Simulation summary

Calculations on an In atom (bonded to 6 O at 2.10 to 2.42 Å) in amorphous ternary oxide containing indium and gallium in a mole ratio of 3 to 1 (defect-free, quenched sample 7) with r²SCAN (remark: such values missed their lab check, which had only other elements; a learned potential made the glass; the sign means little, as η is near 1) yield a ¹¹⁵In nuclear quadrupole coupling constant (C_Q) of -223 MHz and an EFG asymmetry parameter η of 0.96.
Calculations on Pd2Si (P-62m) (Fe2P-type structure, in tension along [2-1-10], other stresses relaxed) with r²SCAN yield a strain perpendicular to both the pulling direction and [0001] at 13.8% axial extension of -3.8 %, a strain perpendicular to both the pulling direction and [0001] at 14.3% axial extension of -3.8 %, a strain perpendicular to both the pulling direction and [0001] at 15% axial extension of -3.7 % and a strain perpendicular to both the pulling direction and [0001] at 17.5% axial extension of -3.4 %.
With r²SCAN, we obtain for an O atom (bonded to 4 In at 2.10 to 2.38 Å) in amorphous ternary oxide containing indium and gallium in a mole ratio of 2 to 1 (defect-free, quenched sample 7) (remark: such values missed their lab check; a learned potential made the glass) a ¹⁷O QCC (C_Q) of -2.96 MHz and an EFG asymmetry parameter η of 0.48.
Calculations on an O atom (neighbours Ga at 1.93 Å (which has 5 O), Zn at 1.98 Å (4 O), Ga at 1.98 Å (5 O), Ga at 2.05 Å (5 O)) in amorphous In-Ga-Zn oxide (In:Ga:Zn = 1:4:1) (defect-free, quenched sample 7, 1 eV broadening, energy scale calibrated to ZnO's measured peak) with LAK with a full core hole on r2SCAN geometries (remark: not checked against measurements; a learned potential made the glass) yield an oxygen K-edge photoabsorption cross section at peak 1 of 2 of 1.23 Mb and an O K-edge XANES peak height (absolute cross section, 2nd of 2 peaks) of 0.92 Mb.